DFT results

crystal  symmetry  system  experiment  functional  remark  result
ordered Ge1.5SnSi0.5N4  Pm  -  -  PET-OMat-S+D3(BJ) (machine-learned potential)  doubtful: the cell and its end members may not have kept one structure  energy of mixing from Ge3Si3N8 and Ge3Sn3N8 in the P-6 structure 51.94 meV/atom
CaSbAsO6  P312  neutral Cu in an interstitial position (Cu_i), supercell size: 27 atoms, reference: pure elements  -  revTPSS  doubtful: it includes the strain energy of another functional's geometry  formation energy 3.4 eV
BiTl  F-43m  (1 1 0) surface, 5.0 Å slab  -  PBE  -  surface energy 0.2 J/m²
SiO2  -  (110) thin film, ≈12 Å thick, O → Se substitution at the outermost O sites  -  HSE06@PBE  -  calculated smallest direct gap 3.874 eV
Na6Cl5Br  P2/m  neutral Na vacancy (VNa) (site 4 of 4), supercell size: 24 atoms, reference: pure elements  -  rSCAN  doubtful: it includes the strain energy of another functional's geometry  formation energy 5.2 eV
Al3InO6  Pc  -  -  PBEsol  -  formation energy -2.7 eV per atom
ordered SbSBr0.5I0.5  -  2D sheet  -  PBEsol  -  lattice constant a 3.984 Å; lattice constant b 9.937 Å; height between the outermost atoms 6.834 Å
Au2SiP2  Cmcm  -  -  WC  -  density of states within about 0.4 eV of the Fermi level 0.308 states/eV per atom
VTiS2  -  (010) thin film, around 12 Å in thickness, indices relative to the ordered structure's axes, outermost Ti exchanged for Hf  -  rVV10  -  density of states within about 0.2 eV of the Fermi level 0.668 states/eV per atom
alpha-CsCl  Pm-3m  -  band gap = 8.3 eV (CsCl type, mostly low-temperature values)  HSE06@PBE  -  calculated widest gap near the Fermi level 6.644 eV; calculated gap between filled and empty levels 6.644 eV
Cu3Si  I4/mmm  -  Cu3Si (phase not stated): formation enthalpy = -13.6 kJ/mol  PBEsol  -  formation energy -0.1 eV per atom
face-centered cubic Cu  -  (3 1 1) surface, 12.8 Å slab  bulk Cu (Fm-3m): band gap = 0 eV (a metal, no gap)  LDA  -  calculated band gap 0.0 eV